Calculated properties

With sX-LDA, we obtain for gamma-molybdenum monocarbide ((10-10)-plane biaxial strain: +3%) a density of states within about 0.2 eV of the Fermi energy of 0.184 states/eV per atom and a mean carrier speed at the Fermi energy of 5.945 10⁵ m/s.
Calculations on Co2Ge2Lu (I4/mmm) with DFT-LDA yield a density of states within about 0.2 eV of the Fermi energy of 0.603 states/eV per atom.
Calculations on CMoN2Ta2 (Pm) with vdW-DF3-opt1 yield a density of states within about 0.2 eV of the Fermi energy of 0.185 states/eV per atom.
With r2SCAN+rVV10, we obtain for CGe3 (P3m1) ((10-10)-plane biaxial strain: -2.4%) a density of states within about 0.2 eV of the Fermi energy of 0.158 states/eV per atom, a mean carrier speed at the Fermi energy of 4.186 10⁵ m/s, an elastic strain energy of 15.04 meV per atom and a mean in-plane stress σ_∥ (positive = tensile) of -5.934 GPa.
Calculations on InTlS2 (I4/mcm) with DFT-LDA yield a density of states within about 0.2 eV of the Fermi energy of 0.227 states/eV per atom.
Calculations on AlIn2 (C2/m) (cell parameters taken from In2Sn) with SOGGA11 (remark: doubtful) yield a density of states within about 0.2 eV of the Fermi energy of 0.518 states/eV per atom.
With r2SCAN+D3(BJ), we obtain for In2Mg6N (Fm-3m) (remark: doubtful) a density of states within about 0.2 eV of the Fermi energy of 0.359 states/eV per atom.
Calculations on CoCrFe4 (F-43m) with r2SCAN+rVV10 yield a density of states within about 0.2 eV of the Fermi energy of 0.929 states/eV per atom, a spin polarization near the Fermi level of 82.72 % and a largest on-site spin moment of 2.939 μ_B.
Calculations on As2Cu2Y (P-3m1) with WC yield a density of states within about 0.2 eV of the Fermi energy of 0.457 states/eV per atom.
Calculations on PdTe2 (P-3m1) (-1% uniaxial strain along [11-20]) with WC yield a density of states within about 0.2 eV of the Fermi energy of 0.490 states/eV per atom and a mean carrier speed at the Fermi energy of 6.367 10⁵ m/s.
Calculations on TiSb2 (P4/nmm) with DFT-LDA yield a density of states within about 0.2 eV of the Fermi energy of 0.534 states/eV per atom.
Calculations on AsBiLu2 (R-3m) ((0001)-plane biaxial strain: +2.4%) with HISS yield a density of states within about 0.2 eV of the Fermi energy of 0.082 states/eV per atom, an elastic strain energy of 11.72 meV per atom and a mean in-plane stress σ_∥ (positive = tensile) of 3.001 GPa.
With DFT-LDA, we obtain for Cr2W (Fd-3m) a density of states within about 0.2 eV of the Fermi energy of 1.543 states/eV per atom.
Calculations on Br6Li2Mo (R-3) with TM yield a density of states within about 0.2 eV of the Fermi energy of 0.571 states/eV per atom, a spin polarization near the Fermi level of 100 % and a largest on-site spin moment of 1.759 μ_B.
With AM05, we obtain for CuPd2V (I-4m2) a density of states within about 0.2 eV of the Fermi energy of 0.827 states/eV per atom, a mean carrier speed at the Fermi energy of 2.677 10⁵ m/s, a spin polarization near the Fermi level of 48.21 % and a largest on-site spin moment of 0.924 μ_B.
With DFT (PBEsol), we obtain for NbPt2Ta (C2/m) ((001)-plane biaxial strain: +1.6%) a density of states within about 0.2 eV of the Fermi energy of 0.821 states/eV per atom, an elastic strain energy of 12.23 meV per atom and a mean in-plane stress σ_∥ (positive = tensile) of 7.372 GPa.
With DFT (r2SCAN), we obtain for delta′-dititanium nitride (I41/amd) a density of states within about 0.2 eV of the Fermi energy of 0.417 states/eV per atom.
With DFT (r2SCAN), we obtain for FeLa2Sn (R3m) (remark: not the ground state) a density of states within about 0.2 eV of the Fermi energy of 0.542 states/eV per atom, a mean carrier speed at the Fermi energy of 2.649 10⁵ m/s, a spin polarization near the Fermi level of -13.27 % and a largest on-site spin moment of 2.806 μ_B.
With DFT (r2SCAN), we obtain for HfP2Sc (R-3m) a density of states within about 0.2 eV of the Fermi energy of 0.338 states/eV per atom, a mean carrier speed at the Fermi energy of 7.113 10⁵ m/s, a free-carrier plasma energy averaged over all directions of 5.555 eV, a basal-plane Drude plasma energy ħω_p of 5.647 eV, a Drude ħω_p (c-axis component) of 5.365 eV and an orientation-averaged ρλ product of 12.85 10⁻¹⁶ Ω m².
With HISS, we obtain for HfN3Zr2 (Immm) (cell parameters taken from Zr2NbN3) a density of states within about 0.2 eV of the Fermi energy of 0.255 states/eV per atom.
Calculations on AsGeRu2Sr (I4mm) ((001)-plane biaxial strain: +3%) with hybrid DFT (HSE06) yield a density of states within about 0.2 eV of the Fermi energy of 0.360 states/eV per atom, an elastic strain energy of 26.93 meV per atom and a mean in-plane stress σ_∥ (positive = tensile) of 7.459 GPa.
With DFT (r2SCAN), we obtain for ScPtC2 (P4/nmm) (on the lattice of ScCoC2) a density of states within about 0.2 eV of the Fermi energy of 0.201 states/eV per atom.
Calculations on CdGa3 (P4/mmm) with TM yield a density of states within about 0.2 eV of the Fermi energy of 0.351 states/eV per atom and a mean carrier speed at the Fermi energy of 13.60 10⁵ m/s.
With vdW-DF3-opt1, we obtain for Ag3Cd2 (Immm) (uniaxial strain ∥ [001]: -1.5%) a density of states within about 0.2 eV of the Fermi energy of 0.275 states/eV per atom.